First-principles data

compound	space group	case	theory	average nearest-neighbor outward relaxation at the defect site [angstrom]	maximum change in position of a host atom [angstrom]
Y₄AgSeS₂	P2/m, No. 10	neutral selenium on the silver site (Se_Ag), supercell of 32 atoms	DFT (r2SCAN)	0.003	0.062
CaTi₄O₈	R3̄m, No. 166	neutral oxygen vacancy (V_O) (site 2 of 2), supercell of 26 atoms	DFT (r2SCAN)	0.033	0.235
Ru₃GaAl₂	Cmmm, No. 65	neutral gallium vacancy (V_Ga), supercell of 24 atoms	DFT (r2SCAN)	-0.073	0.093
Pd3Se2	R32	neutral Pd-on-Se antisite, 45-atom cell	DFT (r2SCAN)	0.042	0.166
Pt₂CuGa	P4/mmm, No. 123	neutral gallium vacancy (V_Ga), supercell of 32 atoms	DFT (r2SCAN)	-0.018	0.095
TiCr₂Mn	F4̄3m, No. 216	neutral chromium on the titanium site (Cr_Ti), supercell of 32 atoms	DFT-PBEsol	-0.048	0.060
Rb₂ThPbS₄	P2/m, No. 10	neutral lead on the thorium site (Pb_Th), supercell of 32 atoms	DFT (r2SCAN)	0.194	0.260
Nb₂W₂MoC₅	P3m1, No. 156	neutral tungsten on the molybdenum site (W_Mo), supercell of 40 atoms	DFT (r2SCAN)	-0.005	0.007
AuCu3	P63/mmc	neutral Cu-on-Au antisite, 24-atom cell	DFT (r2SCAN)	-0.060	0.065
ScNiSn	P6̄2m, No. 189	neutral nickel vacancy (V_Ni) (next to 3 Sc and 6 Sn), supercell of 27 atoms	DFT (r2SCAN)	-0.007	0.100
Mg₂CdZn₃Te₆	P1, No. 1	neutral zinc vacancy (V_Zn) (site 2 of 3), supercell of 24 atoms	DFT (r2SCAN)	-0.008	0.114
Sr₂Mg₆Sn₃	P31m, No. 157	neutral tin on the strontium site (Sn_Sr), supercell of 33 atoms	DFT (r2SCAN)	-0.013	0.159
Cd₃Hg₄ZnTe₈	Pm, No. 6	neutral cadmium vacancy (V_Cd) (site 2 of 3), supercell of 32 atoms	DFT (r2SCAN)	-0.211	0.443
WSSe	Pnnm, No. 58	neutral sulfur vacancy (V_S), supercell of 24 atoms	r2SCAN+D3(BJ)	-0.053	0.108
Ir₇Al	Fm3̄m, No. 225	neutral iridium vacancy (V_Ir) (next to 12 Ir), supercell of 32 atoms	DFT (r2SCAN)	-0.003	0.004
Ru₂Co₂PtAl₅	P4mm, No. 99	neutral aluminum vacancy (V_Al) (site 2 of 5), supercell of 40 atoms	DFT (r2SCAN)	-0.028	0.130